ωB97M(2)//PBE0-D3(BJ) run on gas-phase reaction Ge(iPr-fmd)2 → Ge(iPr-fmd) + iPr-fmd, iPr-fmd: N,N'-diisopropylformamidinato (remark: not checked against measurements) finished: bond dissociation enthalpy at 298 K = 311.7 kJ/mol